formula  symmetry  system  theory  surface energy [J/m²]
Hg3Te2Br2  I213  (310) surface  r2SCAN+rVV10  0.3